First-principles data

At the PBEsol on HSE06 geometries level, the H-Mg pair (H_i–Mg_Hf) in HfO2 in Pca2_1 (spin-1/2 center with charge 0 and roughly C1 symmetry) (remark: this charge is never the stable one; the electron may be partly the host's own) shows a net spin on all the H atoms of 0.00 electrons, a net spin on all the Hf atoms of -0.02 electrons, a net spin on all the Mg atoms of 0.00 electrons and a net spin on all the O atoms of 1.03 electrons.

According to DD-PBE0 on HSE06 geometries, the H-Si pair (H_i–Si_La) in hexagonal La2O3 in P-3m1 (spin-1/2 center with charge +1 and roughly C1 symmetry) (remark: this charge is never the stable one; probably depends on the cell's size) has a net spin on all the H atoms of 0.00 electrons, a net spin on all the La atoms of 0.55 electrons, a net spin on all the O atoms of 0.44 electrons and a net spin on all the Si atoms of 0.00 electrons.